Formula & Space group & Case & Method & Computed energy band gap [eV] \\
\hline
Ge2As2Te5 & P-3m1 & P = 2 GPa & HSE06@PBE & 0.35 \\